Computed values

compound, case, method, remark, result
crystalline NbZr on amorphous Al2O3, -, r²SCAN with HSE06 band edges, a learned potential made the glass; doubtful, Φ_Bp 4.792 eV
As in place of Ge at the interface of GeO2 on Ge(111), 1.79×10¹⁴ per cm², r²SCAN, a nearly equal site gives another shift; energies inside the oxide are probably several eV too high; an idealized interface; this method failed its lab check, "substitutional impurity energy in the bulk of the germanium, referenced to the principal interfacial site 0.11 eV; energy at the substitutional site in the sixth Ge atomic layer relative to the main interface site 0.15 eV; dopant energy on the Ge lattice site in the third Ge atomic layer from the interface, relative to the primary interface site 0.09 eV; ΔE (substituting for Ge in Ge atomic layer 2, relative to the main interface site) 0.00 eV; energy change on moving the impurity from the main interface site to a substitutional site in the first germanium atomic layer 0.66 eV; energy difference between the O-substitutional interface site and the main interface site (former minus latter) -0.04 eV"
Ge/Si0.1875Ge0.8125 on Si(001), -, HSE06 + SOC, -, barrier height for electrons going from the first layer to the second layer -0.094 eV; barrier height for holes going from the first layer to the second layer 0.209 eV; theoretical band gap of the first layer 0.455 eV; theoretical band gap of the second layer 0.571 eV
ZnO(000-1) with a TaNi2Ga overlayer, -, r²SCAN, -, interfacial energy -0.26 J m-2
cubic MgAg(110) deposited on β-BaB2O4(11-20), -, r²SCAN+rVV10 with HSE06 band edges, this method failed a lab check: a barrier's change between two metals on one substrate, Φ_Bn 1.73 eV; Φ_Bp 4.99 eV
α-Ti2Se(010) on a hexagonal InN(10-10) substrate, -, r²SCAN+rVV10, this method failed a lab check: work of separation, work of separation 3.68 J m-2
NiAl(110) on C(110) (diamond structure), -, r²SCAN+rVV10, -, interfacial distance 1.71 angstrom
"Mg0.125Cd0.125Zn0.75O/Zn0.6875Mg0.3125O heterojunction, pseudomorphic on ZnO(0001)", -, HSE06 + SOC, this method failed a lab check: barrier for holes, barrier height for holes going from the first layer to the second layer 0.173 eV
cubic YIr2(111) deposited on orthorhombic SiS2(100), -, r²SCAN+rVV10 with HSE06 band edges, this method failed a lab check: a barrier's change between two metals on one substrate, Φ_Bn 1.76 eV; Φ_Bp 2.11 eV
WB2 on 6H-SiC(0001), -, r²SCAN with HSE06 band edges, this method failed its lab check, Φ_Bn 0.94 eV; Φ_Bp 1.96 eV
fcc Th(100) on a hexagonal BN(0001) substrate, -, r²SCAN+rVV10, this method failed a lab check: work of separation, work of separation 0.35 J m-2
AlAs(001) with a HfPt3 overlayer, -, r²SCAN with HSE06 band edges, this method failed its lab check, Φ_Bn 0.90 eV; Φ_Bp 1.09 eV
tetragonal PrOBr(001) on a cubic BaSe(100) substrate, -, r²SCAN+rVV10, -, work of separation 0.23 J m-2; shortest film–substrate distance 3.64 angstrom; dipole-induced potential shift at the interface -0.11 eV
a-Sr0.7Si0.3O1.3/GaN heterojunction, -, r²SCAN with hybrid band edges, a learned potential made the glass; this method failed a lab check: barrier for electrons, conduction-edge offset (insulator relative to the semiconductor) 1.974 eV
tetragonal CdZnTe2(100) [zincblende (110)]/cubic CdSe(110), -, HSE06, not checked against measurements, barrier height for holes going from the film to the substrate 0.81 eV; barrier height for electrons going from the substrate to the film 0.95 eV
Ge(001) with a ZrSi2 overlayer, -, r²SCAN, -, interfacial energy 0.72 J m-2